Computed values

A slab cut parallel to the (110) plane of HgMgS2 (slab thickness ca. 11 Å, Miller indices {100} referred to the underlying cubic lattice) was studied in GGA-PBE (remark: doubtful), where its density of states within about 0.2 eV of the Fermi level equals 0.156 states/eV per atom.
Within WC, PbSi3C2Ge2 [Cmm2] (remark: doubtful: it includes the strain energy of another functional's geometry) is found to have a formation energy of 0.43 eV/atom.
tetragonal SnSi3 [P-4m2, No. 115] was studied in r²SCAN (remark: doubtful: it includes the strain energy of another functional's geometry), where its energy of mixing from Si and Sn in the Fd-3m structure equals 135.8 meV/atom.
Within CHGNet 0.3.0 (machine-learned potential), the (110) surface of galena (PbS) [Fm-3m] (8.5 Å film) is found to have a surface energy of 0.16 J/m2.
The (11-20) surface of MoP [P-6m2] (6.4 Å film) was studied in GGA-PBEsol, where its work function equals 4.61 eV.
Experimentally, SiO2 (phase not stated) has a mean surface energy of 0.307 J/m² (silica). The (001) facet of low cristobalite (silica) (5.1 Å thick film) was studied in LDA, where its surface energy equals 2.29 J/m2.
Within PBE+D3(BJ), Br substituting for Se in HfZr2S5Se [P3m1] (1 in 4) is found to have a lattice constant a of 3.633 Å, a lattice constant c of 17.42 Å, a mean distance from the doped site to its 3 nearest neighbours of 2.777 Å and a change in volume per atom of -0.040 %.
a B1 lithium hydride(110) slab (5.6 Å thick film) was studied in GGA-PBEsol, where its ionization energy equals 4.37 eV.